DFT results

formula	space group	method	formation energy per atom [eV per atom]
Hf$_{2}$InS	R3m	r²SCAN	-0.8
Pd$_{4}$CuIn$_{3}$	P4/mmm	r2SCAN+SOC	-0.5